First-principles data

- CH2CHCHCO adsorbed on Ru(0001): detailed balance with unit sticking on r2SCAN+rVV10//rev-vdW-DF2 (remark: the same calculation in rev-vdW-DF2 missed its lab check on binding energies) log₁₀ of the desorption rate coefficient in s⁻¹ at 200 °C -20.3, log₁₀ of the desorption rate coefficient in s⁻¹ at 300 °C -13.4, log₁₀ of the desorption rate coefficient in s⁻¹ at 400 °C -8.6
- cross-layer V_S–Cl_S complex in freestanding single-layer 2H-MoS2: HSE06 (remark: such values missed their lab check) (0/+) charge transition level above the VBM 0.75 eV, (0/+) charge transition level below the CBM 1.47 eV, ε(+1/0) vs. vacuum -5.63 eV, (-/0) charge transition level above the VBM 1.81 eV, (-/0) charge transition level below the CBM 0.41 eV, ε(0/-1) vs. vacuum -4.56 eV
- hafnium disilicide [Cmcm], Hf self-interstitial: RPBE + defect scattering theory (remark: not checked against measurements; less reliable, as a host atom has left its site; another form may be the real one) orientationally averaged specific residual resistivity (dilute limit) 73.6 μΩ cm per at.%
- α-cristobalite SiO2(101) surface with a single-silanol density of 4.9 nm⁻², reaction Zn-O-H* + HfCl4 → Zn-O-HfCl3* + HCl (next cycle's ligand exchange; following O-H* + ZnMe2 → O-ZnMe* + CH4 and then O-ZnMe* + H2O → O-Zn(OH)* + CH4; the grafted Zn is bonded to one O and one OH of the surface), 1.63 nm² simulation cell: RPBE//r2SCAN+rVV10 (remark: not checked against measurements) adsorption energy before reaction (negative if bound) -0.97 eV, reaction energy with both reactants and products at infinite separation 0.16 eV, reaction energy ΔE, separated reactants → adsorbed products (before desorption) 0.13 eV, desorption energy of the volatile product 0.04 eV
- the gas-phase reaction AlEt3 → AlHEt2 + C2H4: PBE0-D3(BJ) (remark: the same calculation in ωB97M-V missed its lab check; the saddle lies below the separated products) ΔH^‡(298 K), single step 117.5 kJ/mol, single-step entropy of the transition state relative to the reactants at 298 K and 1 bar -20 J/(mol K)
- hydroxylated α-Al2O3(0001), with 15.3 bridging OH per nm², band of the O-H stretch of hydrogen-bonded OH bonded to two Al (one mode per cell) at the reacting site after the step O-H* + MoOCl4 → O-MoOCl3* + HCl, 1.4 nm² cell: PBEsol (remark: not checked against measurements; the product may have lower forms) IR intensity per cell from the dynamic dipole normal to the surface 1.6 km/mol
- amorphous InGaZnO4 cooled from the melt at 3 K/ps, O atom (bonded to 2 Ga and 1 Zn at 1.80 to 2.00 Å), quenched structure 1, no defects: r2SCAN with semicore states (remark: such values missed their lab check; a learned potential made the glass) ¹⁷O quadrupolar coupling constant C_Q 4.77 MHz
- RuAl [Pm-3m], off-center F on Ru's site: RPBE + defect scattering theory (remark: not checked against measurements) dρ_0/dc (c → 0) 9.54 μΩ cm per at.%
- breakdown of Si(CH3)(CHCH2) already adsorbed on copper (111) into SiCHCH2* and CH3*: rev-vdW-DF2 Si–C distance in the transition state, breaking bond 2.74 Å, imaginary frequency of the transition state (magnitude, rigid slab) 122 cm^-1, Bader charge on the adsorbate in the transition state (net) 0.18 e, ZPVE correction to the forward barrier height -0.03 eV
- an O vacancy holding two H in amorphous In-Ga-Zn oxide (In:Ga:Zn = 2:1:3), Fermi level at the conduction band minimum, against ½O2 and ½H2: DD-PBE0 (remark: a learned potential made the glass; not checked against measurements) formation energy standard deviation among defect sites, charge +2 0.55 eV, formation energy standard deviation among defect sites, charge 0 0.50 eV
- a free-standing (100) film of 7 cation layers cut from antipolar orthorhombic (Pbca) Hf0.5Zr0.5O2, indexed on a 10.0 × 5.2 × 5.1 Å cell, Hf and Zr in alternate planes, bare: r2SCAN+rVV10 (remark: not checked against measurements) cation Bader charge averaged over cation layer 7 (layer 1 at the face with the higher vacuum level) 2.58 e
- MoOI3* → MoOI2* + I* on the Si-terminated (10-11) surface of hexagonal MoSi2: harmonic transition-state theory on r2SCAN+rVV10//rev-vdW-DF2 (remark: the same calculation in rev-vdW-DF2 missed its lab check on barriers; the surface itself rearranges) log10 k_fwd (s⁻¹) at 200 °C 12.1, log10 k_fwd (s⁻¹) at 300 °C 12.1, log10 k_fwd (s⁻¹) at 400 °C 12.2, log10 of the reverse reaction rate per site in s⁻¹ at unit coverages and 300 °C 4.3
- glassy SiO_x at x = 1.75 (Si40O70 structural model), one H2 molecule, single-cell bottleneck in a ring containing 8 silicon and 7 oxygen atoms, center-to-nearest-atom distance 2.19 Å in the pristine glass, closest approach 2.22 Å between H and O: transition-state theory on r2SCAN+rVV10 (remark: not checked against measurements; the glass is a bond-switching model; uncertain by an order of magnitude or more; a real film may be far more permeable) decadic logarithm of the gas permeability coefficient in mol·m⁻¹·s⁻¹·Pa⁻¹ for that cell at infinite dilution and 25 °C -20.9, decadic logarithm of the gas permeability coefficient in mol·m⁻¹·s⁻¹·Pa⁻¹ for that cell at infinite dilution and 200 °C -18.0, decadic logarithm of the gas permeability coefficient in mol·m⁻¹·s⁻¹·Pa⁻¹ for that cell at infinite dilution and 400 °C -16.4, decadic logarithm of the gas permeability coefficient in mol·m⁻¹·s⁻¹·Pa⁻¹ for that cell at infinite dilution and 900 °C -14.7
- gaseous PdCp⁺, triplet, cation of: (cyclopentadienyl)palladium: ωB97M-V//ωB97X-D3(BJ) (remark: the singlet is spin-contaminated, so the true gap is probably about twice this) singlet–triplet splitting ΔE_ST (singlet minus triplet, no ZPE) 0.15 eV
- gas-phase dissociation InMe2(StBu)⁺ → InMe2 + StBu⁺ (rearranged): ωB97M-V//ωB97X-D3(BJ) (remark: not checked against measurements) reaction energy for dissociation at 0 K 1.68 eV
- wurtzite ZnO [P63mc], Li on Zn's site next to a vacancy of O, in its lowest form at each charge: DD-r2SCAN (remark: not checked against measurements) ΔV_rel (q = -1, E_F = E_V) -9.9 Å^3, V_rel (q = -1, E_F = CBM) -12.4 Å^3, dE_f/dε_∥ ((001) biaxial strain, tension positive, charge state -1, E_F = E_VBM) 91 meV/%, lowest slope of formation energy vs. tensile strain among defect orientations, uniaxial stress along [100], charge -1, Fermi level at the valence band maximum 13 meV/%, max ∂E_form/∂ε for [100] uniaxial stress, tension positive, maximum taken over orientations, charge state q = -1, ε_F = VBM 49 meV/%
- isolated neutral Br–Rb diatomic system, head-on approach along the lowest potential curve found, at the stated c.m. energy: scalar-relativistic PBE0 (remark: not checked against measurements) distance of closest approach at 1 eV 2.073 Å, distance of closest approach at 3 eV 1.980 Å, distance of closest approach at 10 eV 1.774 Å, distance of closest approach at 30 eV 1.485 Å, distance of closest approach at 100 eV 1.149 Å, distance of closest approach at 300 eV 0.868 Å
- gas-phase dissociative attachment (e + SiH3(NH2) → NH2 + SiH3⁻): r2SCAN-D4//ωB97X-D3(BJ) (remark: not checked against measurements) 0 K thermochemical limit for the reaction 2.78 eV
- fifth transition state in the aqueous cleavage of the Zr-O bond of ZrF3-OZr(OH)3 (a cluster model of ZrO2) by H2O2 (keeping its O-O bond), 3 further explicit waters, etchant at 1 mol/L, a path on which the metal first binds the new group; at this point: Zr-O breaks: ωB97M-V/SMD//B3LYP-D4 Wiberg bond index (WBI) for the Zr-O bond to the departing group 0.04, IAO atomic charge at the Zr centre 1.94 e, q_IAO(leaving O) -0.71 e
- (0001) surface of GaN, hydrogen-terminated away from the reaction site, reaction Mg(C5H5)2(g) + NH2* → NH(MgC5H5)* + C5H6(g) (exchange with a surface group; the two bonds swap partners) at a surface Ga atom, 0.75 ML H coverage, H on an adjacent Ga, 1.05 nm² surface cell: HSE06-D3(BJ)//r2SCAN+rVV10 (remark: not checked against measurements; the surface rearranged as it relaxed) adsorption energy before reaction (negative if bound) -1.62 eV, reaction energy with both reactants and products at infinite separation 0.06 eV, reaction energy ΔE, separated reactants → adsorbed products (before desorption) -0.54 eV, desorption energy of the volatile product 0.60 eV
- diamond C(111):H surface (one H per top-layer C), band of the C-H stretch of CH bonded to three C (mixed with the motion of the slab's own bonds; 16 modes per cell), slab model with a cell area of 0.9 nm²: PBEsol avg. bond length (stretching bonds) 1.116 Å
- bare monoclinic ZrO2(-111), etch step CH3Cl(g) → CH3 (on 1 O) + Cl (on 1 Zr) (CH3Cl breaking its C-Cl bond), 1.33 nm² cell: r2SCAN+rVV10 Bader charge of the reacting Zr at the TS 2.66 e, Bader charge of the reacting O at the TS -1.18 e, Bader charge of the reacting C at the TS 0.11 e, Bader charge of the reacting Cl at the TS -0.58 e
- amorphous In-Ga-Zn oxide (In:Ga:Zn = 4:2:3), O atom (bonded to 2 In and 2 Zn; 2.40 Å from the defect) at an O vacancy (charge +2; the missing O was bonded to 2 In, 1 Ga and 1 Zn; nearest metals Ga at 2.1 Å, In at 2.4 Å, In at 2.5 Å, Zn at 2.7 Å and In at 3.0 Å): LAK on r2SCAN geometries (remark: such values missed their lab check; a learned potential made the glass) ¹⁷O quadrupolar coupling constant C_Q -1.79 MHz
- [MoOF3(H2O)2] species in an aqueous medium, distorted octahedral, S = 1/2: B3LYP-D4/C-PCM with no outer waters minimum Mo–F bond length 1.921 Å, longest Mo–F bond length 1.936 Å, Mo–O bond length for the oxo ligand 1.667 Å, minimum Mo–O(H2O) bond distance 2.148 Å, largest Mo–O_w bond distance 2.361 Å
- SiBr2I(a) → SiBr2(a) + I(a) on the Si-terminated (10-12) face of TaSi2: harmonic transition-state theory on r2SCAN+rVV10//rev-vdW-DF2 (remark: the same calculation in rev-vdW-DF2 missed its lab check on barriers) log10 k_fwd (s⁻¹) at 200 °C 11.7, log10 k_fwd (s⁻¹) at 300 °C 11.9, log10 k_fwd (s⁻¹) at 400 °C 12.0
- bixbyite indium sesquioxide [Ia-3], O self-interstitial, charge -1, spin 1/2, about C1 symmetry, nucleus: In with 7 O at 2.18 to 2.43 Å, 2.43 Å from the atom with the most spin: DD-PBE0 on HSE06 geometries (remark: this charge is never the stable one; the isotropic part lacks core polarization) ¹¹⁵In isotropic hyperfine constant -47.2 MHz, b(¹¹⁵In) (A∥ = a + 2b) -0.99 MHz
- gas-phase dissociative ionization e⁻ + AlH2(SiMe3) → AlH(SiMe3) + H⁺ + 2 e⁻: r2SCAN-D4//ωB97X-D3(BJ) (remark: not checked against measurements) 0 K thermochemical limit for the reaction 16.91 eV
- pristine hexagonal La2O3(0001), surface O atom (bonded to H and 3 La; donating an H bond to O; 0.4 Å above the adsorbate-free surface's top heavy atom) beside reacted MeOH (split into CH3O (on La) and H (on La and O)), 0.83 nm⁻² coverage: PBEsol ΔSCF on r2SCAN+rVV10 geometries (remark: its lab check passed, but had no case like this; the substrate's O line converged slowly; other products may be lower; a little less sure, as it converged slowly) O 1s BE shift from the substrate signal 1.94 eV
- reaction BOI⁺(g) → BI(g) + O⁺(g): ωB97M-V//ωB97X-D3(BJ) (remark: not checked against measurements; unsure, as CCSD(T) disagrees) reaction energy for dissociation at 0 K 11.39 eV
- amorphous Ta2O5 surface bearing 4.7 OH groups per nm², reaction [C4H9O3P]H* + MoO2Cl2 → [C4H9O3P]MoO2Cl* + HCl at a full inhibitor layer of butylphosphonic acid (bound by BuPO3H2 + OH* → PC4H10O3* + H2O; 4.7 per nm²), 1.27 nm² supercell, gas pressure 10 Pa: transition-state theory on rev-vdW-DF2//r2SCAN+rVV10 (remark: not checked against measurements; one patch of a glass that a learned potential made; the slab has a lower form; with estimated vibrations) k_B T² d ln k/dT for the reaction from the adsorbed state at 400 °C 1.23 eV, log10 of the rate constant from the adsorbed state in s⁻¹ at 400 °C 3.4, log10 of the reverse rate constant in s⁻¹ at 400 °C 12.5, log10 of the reaction probability at 400 °C -11.1
- gaseous CH3CCl3, name: 1,1,1-trichloroethane: binary-encounter-Bethe (BEB) theory on Hartree-Fock orbitals with an ωB97M-V threshold (remark: not checked against measurements) Maxwell-averaged electron ionisation rate coefficient ⟨σv⟩ at T_e = 2 eV 1.8e-16 m³/s, Maxwell-averaged electron ionisation rate coefficient ⟨σv⟩ at T_e = 3 eV 1.9e-15 m³/s, Maxwell-averaged electron ionisation rate coefficient ⟨σv⟩ at T_e = 5 eV 1.5e-14 m³/s, Maxwell-averaged electron ionisation rate coefficient ⟨σv⟩ at T_e = 10 eV 8.6e-14 m³/s
- zinc-blende gallium(III) phosphide, Hf-on-Ga substitution, defects of charge +1 at 1 × 10²⁰ cm⁻³, no scattering by free electrons or holes: r2SCAN + T-matrix and Boltzmann transport (remark: this method missed its lab check on dopants that give free carriers) phonon thermal conductivity at 300 K with the defect's mass mismatch but unchanged force constants 37.7 W/m·K